DFT results

Crystal  Symmetry  Functional  Result
MnCo2Zn  P4/mmm  r2SCAN  plasma frequency 3.33 eV; rms Fermi velocity 2.04 ×10⁵ m/s; resistivity times mean free path 11.2 ×10⁻¹⁶ Ω m²; lowest plasma frequency 1.85 eV; highest plasma frequency 3.87 eV; resistivity times mean free path along best axis 8.10 ×10⁻¹⁶ Ω m²
Th8Al4H11  P-42m  r2SCAN  absorption of a small sphere in water (400 to 700 nm) 20 μm²/μm³; absorption of a small sphere in water (700 to 1350 nm) 4.5 μm²/μm³
Y4SeS3  P6_3/mmc  r2SCAN  interband ε2 (0.5 eV) 97; interband ε2 (0.75 eV) 39; interband ε2 (1 eV) 19; interband ε2 (1.25 eV) 26; interband ε2 (1.5 eV) 19; interband ε2 (2 eV) 5.0
Ti3Cu4Si6  I4/mmm  r2SCAN  nearest neighbours (Si–Si) 2.25 Å; nearest neighbours (Cu–Si) 2.31 Å; nearest neighbours (Ti–Si) 2.61 Å
LaSe2F  Pm  r2SCAN+rVV10  formation energy -2.43 eV per atom
La8Si3Sb3  C2  r2SCAN+rVV10  calculated band gap 0.00 eV
HfCuZn2  Cmcm  r2SCAN  states at Fermi level with spin-orbit coupling 0.56 per eV per atom; cohesive energy with spin-orbit coupling 3.41 eV/atom
HfTi3Bi2As2  P3m1  r2SCAN  electrons per atom (filled shells, Bi 6p) 3.6; band centre from the Fermi level (filled shells, Bi 6p) -2.91 eV; electrons per atom (filled shells, As 4s) 1.5; band centre from the Fermi level (filled shells, As 4s) -11.95 eV; electrons per atom (filled shells, As 4p) 3.8; band centre from the Fermi level (filled shells, As 4p) -4.05 eV
CdRu2O6  P-31m  HSE06  calculated band gap 1.86 eV
Y2SiAs  Cmcm  r2SCAN  shear modulus 56.0 GPa; Young's modulus 137 GPa; Poisson ratio 0.23; density 4.98 g/cm³; hydrostatic bulk modulus 83.2 GPa; universal anisotropy index 0.60
Rb2AgInF6  Fm-3m  r2SCAN  field gradient Vzz (Rb) 0.00 ×10²¹ V/m²; field gradient Vzz (Ag) 0.00 ×10²¹ V/m²; field gradient Vzz (In) 0.00 ×10²¹ V/m²; field gradient Vzz (F) 8.59 ×10²¹ V/m²; field gradient's asymmetry (F) 0.00
Sr3AgAl3  C2/m  r2SCAN  colour CIELAB (L*) 76; colour CIELAB (a*) 2; colour CIELAB (b*) 0.00; colour CIELAB (C*) 2